Computed values

[DFT-PBEsol] Ti₂Nb, (001) slab, about 13 Å thick, with Zr for the outermost Ti: work function = 3.40 eV
[DFT (r2SCAN)] Pt₄Cu(110) surface (I4/m), 8.6 Å film: work function = 5.45 eV
[r2SCAN+SOC] Ag₂AlTe₃(010) surface (Cc), 13.3 Å film: work function = 5.56 eV
[hybrid DFT (HSE06)] Mg₂TiAu₃(110) surface (P4/mmm), 6.7 Å film: work function = 4.00 eV